DFT (r2SCAN) run on trigonal ZnHfN₂ (zinc hafnium nitride) in P3m1 finished: density-of-states mass of the electrons = 7.40 mₑ, electron mass in the lightest direction = 0.75 mₑ, electron mass in the heaviest direction = 4.33 mₑ, electrons' distance to the next band at their edge = 2.07 eV, density-of-states mass of the holes = 1.19 mₑ, hole mass in the lightest direction = 0.44 mₑ